Simulation summary

- Rh3S4 in #227: r²SCAN average volume per atom 16.9 Å^3/atom